Formula & Space group & System & Functional & Remark & Work function [eV] \\
\hline
Zr2Ni2Sn (100) & P4_2/mnm, no. 136 & 10.5 Å film & r2SCAN+rVV10 & - & 3.68 \\
V3Mn2Al2 (10-11) & R-3m, no. 166 & 7.0 Å film & PBEsol & - & 4.43 \\
LaZnSi (110) & I4_1md, no. 109 & 6.0 Å film & AM05 & - & 2.98 \\
SrPt2As2 (010) & P2_1/c, no. 14 & 6.7 Å film & r2SCAN & - & 3.93 \\
ordered Zr0.5Ti0.5B2 (11-20) & P6/mmm, no. 191 & 7.7 Å film & r2SCAN+D3(BJ) & - & 4.21 \\
MgScS2 (11-20) & R-3m, no. 166 & 5.4 Å film & WC & - & 2.93 \\
Pd8In (110) & I4/mmm, no. 139 & 11.8 Å film & PBEsol & - & 5.12 \\
Nb6WPd (100) & I4/mmm, no. 139 & 11.4 Å film & r2SCAN & - & 4.35 \\
Sc4FeBi (010) & C2/c, no. 15 & 12.4 Å film & TASK & - & 2.45 \\
YCo4Sn2Ge4 (001) & I-42m, no. 121 & 4.2 Å film & r2SCAN & - & 4.92 \\
NiVO4 (001) & C2/m, no. 12 & 18.0 Å film & r2SCAN & - & 6.75 \\
O3-NaTiS2 (11-20) & - & 6.9 Å film & r2SCAN & - & 3.74 \\
MoNi2 (001) & Cmcm, no. 63 & 4.2 Å film & r2SCAN & - & 4.84 \\
Y3RhPd2Sn3 (10-10) & P-62m, no. 189 & 19.5 Å film & HSE06 & - & 3.16 \\
Y3Pd2Sn3 & P-62m & (10-10) surface, 13.1 Å film & r2SCAN+SOC & - & 3.61 \\
ZrRhAs & P-62m & (10-10) surface, 17.2 Å film & r2SCAN & doubtful: the cell's symmetry or starting geometry may have kept it from a lower structure & 3.51 \\
ZrNbRu2 (110) & Fm-3m, no. 225 & 4.5 Å film & TASK & - & 3.64 \\
BaAuGa2 & - & (001) thin film, about 14 Å thick (on the ordered crystal's own axes) & optB88-vdW & - & 3.48 \\
K2VBr6 (111) & Fm-3m, no. 225 & 5.9 Å film & r2SCAN+SOC & doubtful: the run may have ended in a false, metastable or unconverged electronic or spin state & 6.02 \\
ScZr4In5 (101) & P4/mmm, no. 123 & 9.3 Å film & LDA & - & 4.00 \\
Nb4InB2P (11-20) & P-6m2, no. 187 & 4.9 Å film & r2SCAN & - & 4.06 \\
ZrRuAl (100) & Cmcm, no. 63 & 4.1 Å film & PBEsol & - & 4.47 \\
BaY4In5 & P4/mmm & (110) surface, 5.3 Å film & PBEsol & - & 3.27 \\
2H-NbTe2 & P6_3/mmc, no. 194 & two-dimensional structure, 3 layers & LDA & - & 5.42 \\
SrMgAu (001) & Pnma, no. 62 & 8.9 Å film & MS1 & - & 2.42 \\
Hf2PtSe4Te2 & - & Te-site Bi (Bi_Te) (next to 2 Hf and 1 Pt) in a sheet, 1 in 10 & MS-B86bl & doubtful & 4.52 \\
ordered Ta0.1Nb0.9 (101) & P4/mmm, no. 123 & 12.8 Å film & r2SCAN+D3(BJ) & - & 3.62 \\
LaTaSi3 (11-20) & P6_3/mmc, no. 194 & 12.4 Å film & PBEsol & - & 4.39 \\
Hf3Ge2 (101) & P4/mbm, no. 127 & 4.9 Å film & HSE06 & - & 4.19 \\
CaTi2N3 (010) & Immm, no. 71 & 6.2 Å film & LDA & - & 2.88 \\
CoGe (001) & Pnma, no. 62 & 9.1 Å film & r2SCAN & - & 4.62 \\
SnGe8C (11-20) & R3m, no. 160 & 7.9 Å film & PBEsol & - & 4.52 \\